Computed values

crystal  space group  case  functional  remark  result
bare W(100) surface  -  one impact of a neutral 25 eV He atom, 0° off-normal, 0 K slab, initial line of flight 1.08 Å from W in the top layer and 1.44 Å from W at z = 1.5 Å, depth z positive into the slab from the outermost host atom  r²SCAN molecular dynamics  one trajectory, not a mean  kinetic energy of the projectile (at 0.4 fs) 24.97 eV; kinetic energy of the projectile (at 2.2 fs) 24.90 eV; kinetic energy of the projectile (at 4.1 fs) 24.70 eV; kinetic energy of the projectile (at 6 fs) 23.86 eV; kinetic energy of the projectile (at 8 fs) 18.94 eV; kinetic energy of the projectile (at 10.2 fs) 18.42 eV
SrTiO$_{3}$ (perovskite, 4 f.u. cell, 1 Zn in place of Ti, 2 La in place of Sr)  -  lowest-energy config. found, stress σ = 0, s.g. P1  r²SCAN+rVV10  not checked against measurements  effective coordination number of La 9; largest displacement of La from its ideal site 0.19 Å; mean bond length of Ti 1.947 Å; shortest bond of Ti 1.852 Å; effective coordination number of Ti 5.8; largest displacement of Ti from its ideal site 0.10 Å
H_i in a-InGaZnO$_{4}$  -  simulation cell of 168 atoms, sample ID 8, Fermi level at the conduction band bottom, energies vs. ½H$_{2}$  DFT (r2SCAN)  a learned potential made the glass; not checked against measurements; the trap may ionise in a larger cell  formation energy at the most stable site (charge -1, as a hydroxyl beside two trapped electrons) 0.43 eV
3C-SiC  F-43m  Cl on C's site, charge +1, no free-carrier scattering, 1e20 defects/cm³  r²SCAN + T-matrix and Boltzmann transport  this method missed its lab check on dopants that give free carriers; the defect's scattering is probably a little low  mean phonon-defect scattering rate from the force-constant change alone (2 THz) 0.21 ns⁻¹; mean phonon-defect scattering rate from the force-constant change alone (3 THz) 1.5 ns⁻¹; mean phonon-defect scattering rate from the force-constant change alone (4 THz) 9.2 ns⁻¹; mean phonon-defect scattering rate from the force-constant change alone (6 THz) 310 ns⁻¹; mean phonon-defect scattering rate from the force-constant change alone (8 THz) 90 ns⁻¹; mean phonon-defect scattering rate from the force-constant change alone (12 THz) 110 ns⁻¹
gas-phase DEA channel Zr(OH)$_{4}$ + e⁻ → Zr(OH)$_{3}$⁻ + OH  -  -  r²SCAN-D4//ωB97X-D3(BJ)  not checked against measurements  thermochemical threshold energy at 0 K 5.06 eV
isolated neutral V–Tl atom pair  -  positive sign corresponds to δ+ on Tl, lowest electronic state obtained  scalar-relativistic r²SCAN  -  dipole moment (0.3 Å apart) 1.40 D; dipole moment (0.35 Å apart) 1.47 D; dipole moment (0.4 Å apart) -0.23 D; dipole moment (0.45 Å apart) -0.30 D; dipole moment (0.5 Å apart) -0.57 D; dipole moment (0.6 Å apart) -4.09 D
reaction step from Zn(C$_{2}$H$_{5}$)$_{2}$F* and MoO$_{2}$F* to MoO$_{2}$(C$_{2}$H$_{5}$)F* and Zn(C$_{2}$H$_{5}$)F* on the Mo(110) facet  -  -  harmonic transition-state theory on r²SCAN+rVV10//rev-vdW-DF2  the same calculation in rev-vdW-DF2 missed its lab check on barriers; a bond is so stretched that an adsorbate may be little more than its pieces; the barrier may be far too high, as the path may not begin at the reactant's lowest pose; only an estimate, as no saddle converged  log10 of the forward rate constant in s⁻¹ (200 °C, per site at unit coverages) -1.4; log10 of the forward rate constant in s⁻¹ (300 °C, per site at unit coverages) 1.1; log10 of the forward rate constant in s⁻¹ (400 °C, per site at unit coverages) 2.9
a-HfO$_{2}$ (6.7 OH/nm²)  -  reaction O-H* + Hf(MeCp)2Me(OMe) → O-Hf(MeCp)2(OMe)* + CH4 (Hf(MeCp)2Me(OMe) = methoxo(methyl)bis(methylcyclopentadienyl)hafnium) at a full inhibitor layer of bis(dimethylamino)dimethylsilane (bound by SiMe2(NMe2)2 + H* → SiC4H12N* + C2H7N; 1.7 per nm²), A = 1.19 nm², P = 10 Pa  transition-state theory on optB88-vdW//r²SCAN+rVV10  not checked against measurements; a surface atom is drawn up, over an unknown barrier; an unconfirmed saddle; one patch of a glass that a learned potential made; the separated products may be too high; with estimated vibrations  log10 of the net rate per site in s⁻¹, ignoring competing reactions (150 °C) -17.9; log10 of the net rate per site in s⁻¹, ignoring competing reactions (250 °C) -15.4; log10 of the net rate per site in s⁻¹, ignoring competing reactions (350 °C) -13.7
Hf$_{0.5}$Zr$_{0.5}$O$_{2}$ (polar orthorhombic Pca2₁) doped with Sb on 12.5% of the cation sublattice and charge-balanced by vacancies on 3.12% of O sites  -  stress-free, Hf$_{14}$Zr$_{14}$Sb$_{4}$O$_{62}$ SQS supercell, one configuration  DFT (LDA)  -  mean static permittivity (at fixed strain) 26.1; static permittivity along the long axis a (at fixed strain) 22.7; static permittivity along b (at fixed strain) 27.5; static permittivity along the polar axis c (at fixed strain) 28.1
ligand detachment step [Al(CH$_{3}$CH(CH$_{2}$)CH$_{3}$)(Me-amd)]_ad → [Al(CH$_{3}$CH(CH$_{2}$)CH$_{3}$)]_ad + [Me-amd]_ad on the Al/Sc-terminated Al$_{3}$Sc(111) slab  -  Me-amd: N,N'-dimethylacetamidinate  harmonic transition-state theory on r²SCAN+rVV10//rev-vdW-DF2  the same calculation in rev-vdW-DF2 missed its lab check on barriers; DFT didn't follow the whole path  log10 of the forward rate constant in s⁻¹ (200 °C) 7.0; log10 of the forward rate constant in s⁻¹ (300 °C) 7.8; log10 of the forward rate constant in s⁻¹ (400 °C) 8.4; log10 of the backward rate constant in s⁻¹ (300 °C, per site at unit coverages) 8.4
gaseous WCl2Br  -  name: bromodichlorotungsten  binary-encounter-Bethe (BEB) theory on Hartree-Fock orbitals with an ωB97M-V threshold  not checked against measurements; Hartree-Fock's electronic state may differ from DFT's  total electron-impact ionization cross section at 70 eV 14.2 Å²; total electron-impact ionization cross section at 100 eV 13.6 Å²; total electron-impact ionization cross section at 200 eV 10.6 Å²; total electron-impact ionization cross section at 500 eV 6.09 Å²; total electron-impact ionization cross section at 1000 eV 3.67 Å²
BaPtAs  P213  r2SCAN structure  r²SCAN + Boltzmann transport with a constant relaxation time  this method missed its lab check on Hall coefficients for a constant mean free path; without dispersion, so weakly bound layers or chains may lie too far apart; the mean Hall coefficient's sign depends on the scattering that is assumed  ordinary weak-field Hall coefficient at 295 K (negative if electron-like) -1.70 ×10⁻¹⁰ m³/C
amorphous In-Ga-Zn oxide (In:Ga:Zn = 3:1:1)  -  O atom (bonded to 2 In and 1 Zn at 1.99 to 2.09 Å), defect-free, quenched sample 2  HSE06 on r²SCAN geometries  such values missed their lab check; a learned potential made the glass; the sign means little, as η is near 1  quadrupole coupling C_Q of ¹⁷O 2.79 MHz
slab model of the orthorhombic Pca21 Hf$_{0.5}$Zr$_{0.5}$O$_{2}$ (111) surface (free-standing, 5 cation layers)  -  polar axis c, Hf and Zr in alternate planes, at +1.5% biaxial strain, with 1 × (OH⁻ added on the positive face and H⁺ added on the negative face) per 47 Å² cell  r²SCAN+rVV10  not checked against measurements; sensitive to the arrangement of H  vacuum level at the polarization's positive face minus that at its negative face 0.69 eV; change in ionisation energy from the bare film (from the bulk band edge, mean of both faces) -0.64 eV
solution-phase oxidation by HO$_{2}$⁻ of the Ge–Sn linkage in GeH$_{3}$–SnH$_{3}$ (a cluster mimicking GeSn, with water as solvent)  -  explicit solvation by 3 extra H2O, etchant conc. 1 M, nonconcerted oxidation, alternate mechanism to the lowest found  PBE0-D3(BJ)/SMD//B3LYP-D4  this method missed its lab check  Gibbs energy barrier at 25 °C (largest rise from the reactants or any minimum reached first) 101.9 kJ/mol
a Ge dangling bond (backed by two Si and one Ge) near the interface of SiO2 on relaxed Si0.5Ge0.5(001)  -  1.4 Å into the Si0.5Ge0.5 from interface 1  HISS  one site in one model; the same calculation in HSE06 failed its lab check on Si and SiC  transition level above valence band of Si0.5Ge0.5 (+1/0) 0.14 eV; transition level above valence band of Si0.5Ge0.5 (0/-1) 0.89 eV
Si$_{2}$N$_{2}$O  #36  C incorporated on the N sublattice (C$_\text{N}$), charge 0, spin 1/2, about C1 symmetry, nucleus: O with 2 Si at 1.62 to 1.63 Å, 2.82 Å from the atom with the most spin  DD-PBE0 on HSE06 geometries  -  isotropic ¹⁷O hyperfine coupling a -6.18 MHz; axial ¹⁷O hyperfine coupling b (A∥ = a + 2b) -3.27 MHz; quadrupole coupling eQVzz/h of ¹⁷O -5.22 MHz; net spin on the atom (in its Voronoi cell) 0.019 electrons
hydroxylated α-Al$_{2}$O$_{3}$(0001) (15.3 bridging OH/nm²)  -  band of the bend of OH bonded to two Al (the 2nd highest in wavenumber of 3 such; one mode per cell) at the reacting site before the step O-H* + MoOCl4 → O-MoOCl3* + HCl, in-plane cell area of 1.4 nm²  rev-vdW-DF2  not checked against measurements; less sure, as it couples to atoms that were held  infrared intensity (per cell, field normal to the surface) 0.0 km/mol
hcp Pb  #194  r²SCAN geometry  LAK + Boltzmann transport with a constant mean free path  not checked against measurements  transverse orbital magnetoresistance Δρ/ρ (averaged over three axes, with field times mean free path at 100 T nm) 1.4 %; transverse orbital magnetoresistance Δρ/ρ (averaged over three axes, with field times mean free path at 1000 T nm) 28 %; longitudinal orbital magnetoresistance Δρ/ρ (averaged over three axes, with field times mean free path at 100 T nm) 0.77 %; longitudinal orbital magnetoresistance Δρ/ρ (averaged over three axes, with field times mean free path at 1000 T nm) 13 %
aqueous conversion of [Pb(C6H4O2)(H2O)2] (distorted seesaw, singlet, ligand bound by 2 phenolic O) to [Pb(C6H4O2)] (bent, singlet, ligand bound by 2 phenolic O)  -  balanced by liquid water; ligand, in any protonation state: catecholate  r²SCAN-D4/SMD//B3LYP-D4 with no outer waters  not checked against measurements  standard Gibbs energy change at 25 °C 4.7 kJ/mol
amorphous InZnO_x (In/Zn = 1/2)  -  In atom (bonded to 5 O at 2.06 to 2.19 Å), quenched, defect-free, sample ID 2  DFT (r2SCAN)  such values missed their lab check, which had only other elements; a learned potential made the glass  quadrupole coupling C_Q of ¹¹⁵In 135 MHz; field-gradient asymmetry η 0.33
a-InGaZnO (In:Ga:Zn = 4:1:1)  -  O atom (bonded to 4 In; 3.44 Å from the defect) at an O vacancy (charge +2; the missing O was bonded to 3 In and 1 Zn; nearest metals In at 2.4 Å, In at 2.6 Å, Zn at 2.6 Å, In at 2.7 Å and In at 3.3 Å)  DFT (r2SCAN)  not checked against measurements; a learned potential made the glass; without the cell's charged background, about 0.2 eV higher per unit of positive charge; with the core hole its sign may differ  initial-state O 1s binding-energy shift (relative to its element's mean in the defect-free film) 0.67 eV; initial-state O 1s binding-energy shift (relative to the same atom without the defect) 0.29 eV
a-InGaZnO (In:Ga:Zn = 5:1:3)  -  In atom (bonded to 6 O; 3.46 Å from the defect) at interstitial H (charge -1; as H on metal; nearest metals Zn at 1.7 Å, In at 2.0 Å, In at 3.0 Å, Zn at 3.1 Å and In at 3.5 Å)  HSE06 on r²SCAN geometries  such values missed their lab check, which had only other elements; a learned potential made the glass; usually not the lowest form at this charge  quadrupole coupling C_Q of ¹¹⁵In -145 MHz
solution-phase exchange [TeOF$_{2}$(OH)$_{3}$]⁻ + HF ⇄ [TeOF$_{3}$(OH)$_{2}$]⁻ + H$_{2}$O (solvent: water)  -  -  ωB97M-V/SMD//B3LYP-D4 with 12 explicit outer waters plus a DLPNO-CCSD(T) correction found without them  not checked against measurements, and ωB97M-V/SMD's mean absolute error on binding constants is 1.8 log units  log10 of the equilibrium constant at 25 °C 2.2
unpassivated Si(100) reconstructed into asymmetric dimers with p(2×2) periodicity  -  band of the rock of CH3 bonded to N (the 3rd highest in wavenumber of 3 such; 2 modes per cell) at the reacting site after the step SiMe3(NMe2) → SiMe3* + NMe2*, in-plane cell area of 1.2 nm²  DFT (PBEsol)  the product may have lower forms  harmonic wavenumber (intensity-weighted mean) 1041 cm-1
the gas-phase reaction GeCl4 + NH3 → GeCl3(NH2) + HCl  -  -  transition-state theory on PBE0-D3(BJ)  not checked against measurements; the barrier from the reactants' complex may be much higher  log10 of the rate per molecule in s⁻¹ under 100 Pa of the co-reactant (200 °C) -3.9; log10 of the rate per molecule in s⁻¹ under 100 Pa of the co-reactant (300 °C) -2.8; log10 of the rate per molecule in s⁻¹ under 100 Pa of the co-reactant (400 °C) -1.9
isolated neutral Ag–Re atom pair  -  lowest-energy electronic solution found, interaction potential in units of the bare nucleus–nucleus Coulomb energy  scalar-relativistic r²SCAN  not checked against measurements  screening function (0.4 Å apart) 0.0622; screening function (0.45 Å apart) 0.0483; screening function (0.5 Å apart) 0.0380; screening function (0.6 Å apart) 0.0247; screening function (0.7 Å apart) 0.0165; screening function (0.8 Å apart) 0.0110
tetragonal Hf$_{0.5}$Zr$_{0.5}$O$_{2}$:Ge (P42/nmc, Ge at 6.25% of cations)  -  epitaxially strained to the (111) plane of the polar phase at +1% biaxial strain, in its own lowest-energy orientation, single Hf$_{15}$Zr$_{15}$Ge$_{2}$O$_{64}$ SQS  DFT (r2SCAN)  the same calculation in r2SCAN+rVV10 missed its lab check; the tetragonal cell is distorted, and is tetragonal only on average  energy relative to the polar Pca21 film 1.8 meV per formula unit
Ta((CH3)3CN)(N(CH3)2)(NH3) adsorbed on N-terminated ε-TaN(10-11)  -  -  rev-vdW-DF2  -  shortest bond from adsorbate Ta to surface N 2.13 Å; shortest bond from adsorbate Ta to surface Ta 2.77 Å; shortest bond from adsorbate N to surface Ta 2.06 Å; longest C-C bond length within the adsorbate 1.54 Å; longest Ta-N bond length within the adsorbate 2.23 Å; longest C-N bond length within the adsorbate 1.49 Å
(100) twin plane in monoclinic ZrO$_{2}$  -  -  DFT (r2SCAN)  not checked against measurements  grain boundary energy 0.066 J/m²; excess volume per area 0.01 Å
ZrSi2  Cmcm  randomly placed Zr vacancies, 2.9 per 100 lattice sites, or 9% of the Zr sites  LDA on PBEsol geometries  -  density of states at the Fermi level 0.23 states/(eV atom)
α-quartz SiO$_{2}$  #154  As incorporated on the Si sublattice (As$_\text{Si}$), total magnetic moment 0 μB for q = +1 and 1 μB for q = 0  DD-r²SCAN  one charge is never the lowest (negative U); such values missed their lab check  relaxation energy (charge +1, from the geometry of charge 0) 3.22 eV; Huang Rhys factor (charge +1, from the geometry of charge 0) 94; effective phonon energy (charge +1, along the +1/0 configuration coordinate) 32 meV; relaxation energy (charge 0, from the geometry of charge +1) 2.89 eV; Huang Rhys factor (charge 0, from the geometry of charge +1) 73; effective phonon energy (charge 0, along the +1/0 configuration coordinate) 36 meV